Simulation summary

Compound & Symmetry & System & Theory & Remark & Result \\
\hline
Ba1 Ga3 In1 & #119 & - & PET-MAD-S 1.6 (machine-learned potential) & without LO-TO splitting & maximum zone-center phonon frequency (no LO-TO splitting) 200 1/cm \\
Pt4SSe7 & P3m1 & - & rVV10 & - & c$_{33}$ 41.00 GPa; c$_{44}$ 27.48 GPa; Poisson's ratio (Hill) 0.255 \\
SeO3 & R-3c & - & r2SCAN & - & highest phonon frequency at q = 0 for the cell used in the calculation 737.2 1/cm \\
F6 K1 Rh1 & #148 & at 15 gigapascals & PBEsol+DMFT & - & calculated bandgap 0.6 eV \\
B2 N1 P1 & #115 & at 4 gigapascals & PBEsol & - & atomic volume 8 A^3/atom \\
Ag2 Ga1 In1 O4 & #164 & - & PBEsol & - & formation enthalpy -1.2 eV atom⁻¹ \\
ordered Pt$_{4}$Sn$_{0.5}$Ge$_{0.5}$ & #12 & - & HSE03 & - & D(E) averaged from about 0.2 eV below to about 0.2 eV above E$_{F}$ 0.393 states/eV per atom \\
Bi1 Cd1 Ga1 Se2 Te2 & #5 & - & HISS+SOC & - & calculated bandgap 0.0 eV \\
CuPt-ordered Ga$_{0.5}$Al$_{0.5}$As & #160 & - & LAK & - & calculated E$_{g}$^dir 1.269 eV \\
Cd1 Hg1 Se1 Te1 & #6 & - & MACE-MPA-0 (machine-learned potential) & without LO-TO splitting & maximum zone-center phonon frequency (no LO-TO splitting) 160 1/cm \\
Al3 Ga1 Mg2 O8 & #8 & - & MACE-MPA-0+D3(BJ) (machine-learned potential) & - & bulk modulus K 209 GPa \\
Mg1 Pd3 Ti2 & #123 & - & r2SCAN & - & calculated bandgap 0.0 eV \\